Computed values

hexagonal CuSrSi in P63/mmc, No. 194; r2SCAN meta-GGA; average volume per atom 22.6 Å^3/atom
rhombohedral TaNTe in R-3m, No. 166; rev-vdW-DF2; average volume per atom 18.7 Å^3/atom
orthorhombic SnNa2GeTe4 in Fmm2, No. 42; DFT (PBEsol); average volume per atom 36.3 Å^3/atom
monoclinic HgSn2Pb2Te5 in Cm, No. 8; rev-vdW-DF2; average volume per atom 34.6 Å^3/atom